- monoclinic SnGeSi$_{6}$O$_{16}$ [#5]: SCAN (remark: doubtful: it includes the strain energy of another functional's geometry) energy of mixing from GeSi3O8 and SnSi3O8 in the C2 structure 0.911 meV/atom